Computed values

Crystal  Space group  Functional  Result
Ba3B10O17Br2  C2/c  r²SCAN  5p orbital population per Ba atom (occupied states) 6.0; occupied Ba 5p band center relative to the valence band maximum -11.40 eV; 2p orbital population per B atom (occupied states) 1.1; occupied B 2p band center relative to the valence band maximum -6.48 eV; 2p orbital population per O atom (occupied states) 5.0; occupied O 2p band center relative to the valence band maximum -4.45 eV
ScCoRuAl  F-43m  r²SCAN  spectral reflectance R(λ) at 450 nm 40 %; spectral reflectance R(λ) at 550 nm 45 %; spectral reflectance R(λ) at 633 nm 48 %; spectral reflectance R(λ) at 650 nm 55 %
Mg3In4Al  I4/mmm  r²SCAN  calculated band gap 0.00 eV
Ti3InAl2  P4/mmm  r²SCAN  real part of the relative permittivity at 633 nm 1.3; ε″(633 nm) 17
CaRhIr2Al4  R-3m  r²SCAN  ΔHf -0.88 eV atom⁻¹
Sc6Ag5Ga  Cmmm  r²SCAN  ⟨V_Bader⟩(Sc) 12.1 Å3; ⟨V_Bader⟩(Ag) 27.4 Å3; ⟨V_Bader⟩(Ga) 27.3 Å3
YMg7Ni5  Imm2  r²SCAN  spectral reflectance R(λ) at 450 nm 55 %; spectral reflectance R(λ) at 550 nm 53 %; spectral reflectance R(λ) at 633 nm 60 %; spectral reflectance R(λ) at 650 nm 61 %
MnRh3Al2  P-3m1  r²SCAN  magnetic moment 0.76 μB/atom
ZrFe6Ge4  R-3m  r²SCAN  volume 13.7 Å^3/atom
AgCr2O6  P-1  r2SCAN+U  elastic stiffness constant C44 7.5 GPa; elastic stiffness constant C55 12.8 GPa; elastic stiffness constant C66 11.2 GPa; elastic stiffness constant C14 -0.2 GPa; elastic stiffness constant C15 -3.1 GPa; elastic stiffness constant C16 -2.0 GPa
Mn2FeF6  P42/mnm  r2SCAN+U  B/G ratio 3.25; speed of longitudinal sound waves 5.91 km s⁻¹; transverse wave speed cT 2.76 km s⁻¹; Debye sound velocity vD 3.11 km s⁻¹; ΘD 395 K; κL,min 1.2 W/(m·K)
BaAu2GeSe2S2  C2  r2SCAN+rVV10  Ge NQCC (absolute value) 5.60 MHz; highest ν_NQR(Ge) 0.910 MHz; Vzz at the Se nucleus -29.2 ×10²¹ V/m²; selenium electric field gradient (EFG) asymmetry parameter 0.81; Vzz at the S nucleus -12.3 ×10²¹ V/m²; sulfur electric field gradient (EFG) asymmetry parameter 0.93
Ir2VIn  P4/mmm  r²SCAN  magnitude of the spin contribution to the vanadium magnetic moment in the presence of SOC 0.73 μB
C6H10NNaO9S  P-1  r2SCAN+rVV10  elastic stiffness constant C45 -4.3 GPa; elastic stiffness constant C46 -1.3 GPa; elastic stiffness constant C56 0.3 GPa
YAg4Zn  C2/m  r²SCAN  spectral reflectance R(λ) at 450 nm 56 %; spectral reflectance R(λ) at 550 nm 61 %; spectral reflectance R(λ) at 633 nm 63 %; spectral reflectance R(λ) at 650 nm 64 %
BiCrPaO6  P-31c  r²SCAN  volume 13.8 Å^3/atom
Sr2Mg6Al  C2/m  r²SCAN  Vzz at the Sr nucleus -1.34 ×10²¹ V/m²; strontium electric field gradient (EFG) asymmetry parameter 0.50; Sr NQCC (absolute value) 9.88 MHz; highest ν_NQR(Sr) 1.61 MHz; Vzz at the Al nucleus -1.57 ×10²¹ V/m²; aluminum electric field gradient (EFG) asymmetry parameter 0.22
NiCN2  P63/mmc  r²SCAN  band gap pressure coefficient -14.3 meV/GPa; calculated volume deformation potential of the band gap aV 1.74 eV; calculated volume deformation potential of the minimum direct band gap 0.98 eV; logarithmic volume derivative of the magnetic moment 0.37; bulk modulus of elasticity 122 GPa
La2RhGa3  Cm  r²SCAN  Vzz at the Rh nucleus -4.44 ×10²¹ V/m²; rhodium electric field gradient (EFG) asymmetry parameter 0.20
Sr4PtZn3  Pmm2  r²SCAN  elastic stiffness constant C44 17.8 GPa; elastic stiffness constant C55 18.3 GPa; elastic stiffness constant C66 16.6 GPa
Zn2TiO4  Fd-3m  r²SCAN  electron density-of-states effective mass 17 m_0; effective density of states for electrons at room temperature 1.8e+21 per cm³; energy difference between the first and second conduction bands 0.00 eV; hole effective mass mh* 1.8 m_0; hole density-of-states effective mass 3.5 m_0; VB effective density of states at room temperature 1.6e+20 per cm³
Rb2PaCl6  P-3m1  r2SCAN+rVV10  μ_0M_s 0.043 T
Na3PuS4  P2/c  r²SCAN  electron density-of-states effective mass 3.7 m_0; effective density of states for electrons at room temperature 1.8e+20 per cm³; E(next same-spin CB) − E(lowest CB) 0.01 eV; energy separation to the opposite-spin conduction band minimum 1.28 eV; hole effective mass mh* 2.5 m_0; hole density-of-states effective mass 3.1 m_0
K2Mg2SbP  P4mm  r2SCAN+rVV10 shifted to the HSE06 gap  ordinary refractive index at 589 nm 2.94; index of refraction along c at a wavelength of 589 nm 2.88